Calculated properties

compound & system & method & remark & result \\
\hline
(101) surface of α-cristobalite SiO2 with 4.9 Q³ silanols/nm² & band of the Si-O stretch of OH bonded to Si (mixed with the motion of the slab's own bonds; the higher in wavenumber of 2 such; 2 modes per cell) at the reacting site after the step O-Hf(C5H5)(OH)2* + H2O → O-Hf(OH)3* + CpH (earlier: HfCp(NMe2)3 binds at O-H and loses NMe2 as HNMe2, then H2O replaces the grafted group's NMe2 with OH, releasing HNMe2 (twice)), 1.6 nm² cell & PBEsol & the product may have lower forms & mean bond distance of the stretching bonds 1.627 Å \\
dimerized Ge(100) slab (2×1 reconstruction, one terminal Cl per dimer atom) & band of the Ge-Cl stretch of Cl bonded to Ge (8 modes per cell), 1.3 nm² cell & r2SCAN+rVV10 & - & mean bond distance of the stretching bonds 2.152 Å; Cartesian interatomic force constant along the bond 13.6 eV/Å² \\
otherwise clean Si(001)-2×1, with its top layer of Ge & band of the Ge-H stretch of GeH bonded to Ge and two Si (one mode per cell) at the reacting site after the step SiH2* → SiH* + H* (bridging neighbouring atoms of two dimers in one row (Ge and Ge)), 2.4 nm² cell & PBEsol & the product may have lower forms & mean bond distance of the stretching bonds 1.550 Å \\
(0001)-oriented β-Si3N4 with 6.0 OH and 6.0 NH surface species per nm² & band of the symmetric Hf-N stretch of N bonded to two C and Hf (mixed with the rock of CH3 bonded to N; symmetric N-C stretch of CH3 bonded to N; one mode per cell) at the reacting site after the step O-H* + Hf(NMe2)4 → O-Hf(NMe2)3* + HNMe2, 1.5 nm² cell & r2SCAN+rVV10 & the product may have lower forms & mean bond distance of the stretching bonds 2.013 Å; Cartesian interatomic force constant along the bond 19.9 eV/Å² \\
hydroxylated α-Al2O3(0001) surface with 15.3 bridging OH groups per nm² & band of the Al-O stretch of OH bonded to two Al (one mode per cell) at the reacting site before the step O-HfCl3* + H2O → O-HfCl2(OH)* + HCl (earlier: HfCl4 binds at O-H and loses Cl as HCl), 1.4 nm² cell & rev-vdW-DF2 & - & mean bond distance of the stretching bonds 1.813 Å \\
InGaZnO4 (amorphous, surface OH: 6.9 nm⁻²) & band of the symmetric C-H stretch of CH3 bonded to N (2 modes per cell) at the reacting site before the step O-H* + O-SiMe2(NMe2)* → (O)2SiMe2* + HNMe2 (earlier: SiMe2(NMe2)2 binds at O-H and loses NMe2 as HNMe2), 1.2 nm² cell & PBEsol & one small patch, and a learned potential made the glass & mean bond distance of the stretching bonds 1.108 Å \\
hydroxylated monoclinic HfO2(001) slab carrying 7.6 bridging OH groups per square nanometer & band of the antisymmetric Hf-O stretch of OH bonded to two Hf (one mode per cell) at the reacting site after the step O-H* + O-MoO2Cl* → (O)2MoO2* + HCl (earlier: MoO2Cl2 binds at O-H and loses Cl as HCl), 1.1 nm² cell & rev-vdW-DF2 & the product may have lower forms & mean bond distance of the stretching bonds 2.047 Å \\
clean Ir(111) & band of the antisymmetric C-H stretch of CH3 bonded to N (the highest in wavenumber of 3 such; 2 modes per cell) at the reacting site after the step Ti(NMe2)4 → Ti(NMe2)3* + NMe2*, 1.0 nm² cell & r2SCAN+rVV10 & the product may have lower forms & mean bond distance of the stretching bonds 1.088 Å; Cartesian interatomic force constant along the bond 30.6 eV/Å² \\
clean W(110) & band of the Mo-F stretch of F bonded to Mo (one mode per cell) at the reacting site after the step MoF6 → MoF5* + F*, 1.1 nm² cell & r2SCAN+rVV10 & the product may have lower forms & mean bond distance of the stretching bonds 1.894 Å; Cartesian interatomic force constant along the bond 21.3 eV/Å² \\
AlN(10-10) fully covered with Al–OH and N–H groups (one adsorbate per top-layer Al or N) & band of the symmetric N-C stretch of CH3 bonded to N (mixed with the rock of CH3 bonded to N; 3 modes per cell) at the reacting site after the step O-H* + Hf(NMe2)4 → O-Hf(NMe2)3* + HNMe2, 0.9 nm² cell & r2SCAN+rVV10 & the product may have lower forms & mean bond distance of the stretching bonds 1.448 Å \\
clean Ru(0001) & band of the antisymmetric Ru-C stretch of CH2 bonded to three Ru (mixed with the twist of CH2 bonded to three Ru; the higher in wavenumber of 2 such; one mode per cell) at the reacting site after the step Me* → CH2* + H* (earlier: Me is adsorbed alone), 1.0 nm² cell & r2SCAN+rVV10 & the product may have lower forms & mean bond distance of the stretching bonds 2.069 Å; Cartesian interatomic force constant along the bond 6.9 eV/Å²; assigned motion's contribution to the vibrational band 61 % \\